Computed values

Crystal; Functional; Valence offset (film less substrate) [eV]; Conduction offset (film less substrate) [eV]
TiNiSn(110) (F-43m)/Cu2O(110) (Pn-3m) heterointerface; r2SCAN+rVV10 with HSE06 band edges; 0.778; -0.578
AlGa3N4(010) (Cm) [wurtzite (11-20)]/InGaP2(100) (P-4m2) [zincblende (110)] heterointerface; r2SCAN+rVV10 with HSE06 band edges; -1.32; 0.635